{"compound": "near-interface Si dangling bond with three Si back-bonds at SiO2/Si(001) in model 3", "system": "0.8 Å into the Si from interface 2, total charge 0, reaction: Si• + HF → Si-F + H", "method": "r2SCAN+rVV10", "remark": "one path at one site in one model; the released atom ends up bonded, not free; not checked against measurements", "initial-state energy on the reaction path, measured from the bare neutral dangling bond and isolated HF [eV]": -0.28, "E_TS relative to neutral DB + HF(g) [eV]": 0.77}